| crystal | case | theory | remark | adsorption energy (negative if bound) [eV] |
|---|---|---|---|---|
| Si2H6 adsorbed on the clean MgO(100) surface | molecularly adsorbed at 0.71 per nm² | rev-vdW-DF2//r2SCAN+rVV10 | not checked against measurements | -0.39 |